Calculated properties

| Formula | Symmetry | Theory | Volume [Å³ per atom] |
|---|---|---|---|
| PtCu5Al6 | Pmmm | GGA-PBE | 14 |